Calculated properties

Calculations on diffusion of the pair of substitutional Ti and a vacancy on Al sites along the Σ5 (310)[001] symmetric tilt grain boundary in L12 Al3Sc with GGA-PBEsol (remark: not checked against measurements; not relaxed in its magnetic state) yield a segregation energy from the same defect in bulk Al3Sc (negative if bound) of -2.42 eV.